Simulation summary

* cubic Y<sub>2</sub>O<sub>3</sub> in Ia-3, Ge<sub>Y</sub>–Zr<sub>Y</sub> pair, 0 charge state, at the Y site coordinated by 6 O (2.28 Å) and the one coordinated by 6 O (2.25–2.33 Å): r2SCAN meta-GGA (remark: such values missed their lab check, which had only other elements) initial-state Y 3d binding-energy shift from the perfect crystal (one atom 2.9 Å from the defect's centre) 0.27 eV, initial-state Y 3d binding-energy shift from the perfect crystal (one atom 3.4 Å from the defect's centre) -0.01 eV, initial-state Y 3d binding-energy shift from the perfect crystal (one atom 4.4 Å from the defect's centre) -0.23 eV, initial-state Y 3d binding-energy shift from the perfect crystal (one atom 4.5 Å from the defect's centre) -0.02 eV, initial-state Y 3d binding-energy shift from the perfect crystal (one atom 4.6 Å from the defect's centre) -0.22 eV, initial-state Y 3d binding-energy shift from the perfect crystal (one atom 5.2 Å from the defect's centre) 0.05 eV